{"formula": "cascandite (CaScSi3O8(OH))", "xc": "HSE06", "theoretical Eg [eV]": 7.2}
{"formula": "K4La3US8", "sg": "R-3m", "xc": "HSE06", "theoretical Eg [eV]": 1.1}